r2SCAN+rVV10, without spin-orbit coupling, over all directions run on SrSbO2Cl in Cmcm, orthorhombic finished: electron band mass = 0.81 m_0
DFT-r2SCAN run on ZnTe finished: electron band mass = 0.12 m_0; vs experiment: electron mass 0.12 m_e (average weighted mass)
DFT-r2SCAN run on Ca7Mo4O19 in C2/m finished: electron band mass = 1.35 m_0
HSE06 with spin-orbit coupling where it matters, over all directions run on CuGaGeS4 in I-4 finished: electron band mass = 0.27 m_0
r2SCAN, without spin-orbit coupling, over all directions run on VCu3Se2S2 in Cmm2, orthorhombic finished: electron band mass = 2.13 m_0
HSE06 with spin-orbit coupling where it matters, over all directions run on WMg3O6 in P21/c, monoclinic, carriers: electrons finished: electron band mass = 1.76 m_0
r2SCAN, without spin-orbit coupling, over all directions run on cubic antiperovskite BiCa3N finished: electron band mass = 0.28 m_0
r2SCAN, without spin-orbit coupling, over all directions run on TcP3 in Pnma finished: electron band mass = 1.05 m_0
HSE06 with spin-orbit coupling where it matters, over all directions run on Ga2GeTe in I-42d, tetragonal finished: electron band mass = 0.07 m_0
HSE06 with spin-orbit coupling where it matters, over all directions run on BeSnSb2 in I-42d finished: electron band mass = 0.29 m_0
DFT-r2SCAN run on BeZn3Se4 in P-43m, cubic finished: electron band mass = 0.17 m_0
r2SCAN, without spin-orbit coupling, over all directions run on zinc-blende BeTe finished: electron band mass = 0.36 m_0
HSE06 with spin-orbit coupling where it matters, over all directions run on Mo2TaO6 in P42/mnm, tetragonal (remark: without spin-orbit coupling) finished: electron band mass = 1.06 m_0
r2SCAN, without spin-orbit coupling, over all directions run on CaGe4O9 in P321, trigonal finished: electron band mass = 0.40 m_0
HSE06 with spin-orbit coupling where it matters, over all directions run on Ag2MgSnS4 in P-42m finished: electron band mass = 0.24 m_0
r2SCAN+rVV10, without spin-orbit coupling, over all directions run on ZrZnCl6 in P-31c, trigonal finished: electron band mass = 3.78 m_0